Tl4ZnHgSn2S8 (P2); HSE06 hybrid DFT; density: 5.741 g/cm³; mean distance to the nearest neighbour: 2.594 Å; lattice constant a: 7.100 Å; lattice constant b: 8.961 Å; lattice constant c: 7.197 Å; β of the conventional cell: 94.90 °
Ca2Pt2In (C2/c); BEEF-vdW; density of states within about 0.4 eV of the Fermi level: 0.393 states/eV per atom
Hf6GaBi2 (P-62m), (10-10) surface, 19.7 Å film; HSE12s; density of states within about 0.2 eV of the Fermi level: 0.552 states/eV per atom
Hf4ZrSnN8 (Amm2); HSE06 hybrid DFT (remark: doubtful: the cell and its end members may not have kept one structure); energy of mixing from Hf2ZrN4 and Hf2SnN4 in the Cmcm structure: -7.323 meV/atom